Task: estimate the TASK result for model 2 of the a-SiO<sub>2</sub>/a-InGaZnO<sub>4</sub> interface with a nearby O vacancy and added H (z = 0.5 Å into amorphous InGaZnO<sub>4</sub>, with z = 0 at interface 2) (remark: one site in one model; the passivant doesn't stay bonded at the defect; includes a wider rearrangement of the stack; the same calculation in HSE06 missed its lab check).
Answer: E<sub>t</sub> − E<sub>v</sub> (+3/+1), a-InGaZnO<sub>4</sub> 1.39 eV